DFT results

| Compound | Symmetry | System | Theory | Surface energy [J/m2] |
|---|---|---|---|---|
| Ba3Al6Si2O16 | C2 | (110) surface | r²SCAN | 1.3 |